Calculated properties

r2SCAN run on Ac3RuIr2Sn3 (#189), element: Ir finished: mean Ir 4f7/2 core-level shift due to screening = 0.23 eV